First-principles data

When CdZrO3 (R3c) (+3% uniaxial strain along [1-100]) is calculated with GGA-PBEsol, the lattice constant a is 5.658 Å, the lattice constant c is 14.33 Å, the density is 6.447 g/cm³, the mean distance to the nearest neighbour is 2.090 Å, the shortest distance from Cd to its first shell of neighbours is 2.218 Å and the longest distance from Cd to its first shell of neighbours is 2.543 Å.

When NbAlN2 (P-3m1) (-1.2% biaxial strain in the (0001) plane) is calculated with GGA-PBE, the lattice constant a is 2.872 Å, the lattice constant c is 5.374 Å, the density is 6.398 g/cm³, the mean distance to the nearest neighbour is 2.085 Å, the shortest distance from N to its first shell of neighbours is 2.031 Å and the longest distance from N to its first shell of neighbours is 2.245 Å.

We ran rev-vdW-DF2 on Pb<sub>2</sub>Sc<sub>2</sub>Se<sub>5</sub> (lead scandium selenide) (P-3m1) (ordering with P-3m1 symmetry, 29% of pairs unlike) and found that its lattice constant a is 4.051 Å, its lattice constant c is 16.74 Å, its density is 6.275 g/cm³ and its mean distance to the nearest neighbour is 2.826 Å.

When SrTi<sub>2</sub>HfO<sub>6</sub> (strontium titanium hafnium oxide) (R32) (under 1.5 GPa pressure) is calculated with GGA-PBE, the lattice constant a is 5.581 Å, the lattice constant c is 13.13 Å, the density is 6.439 g/cm³, the mean distance to the nearest neighbour is 2.024 Å, the shortest distance from Hf to its first shell of neighbours is 2.040 Å and the longest distance from Hf to its first shell of neighbours is 2.040 Å.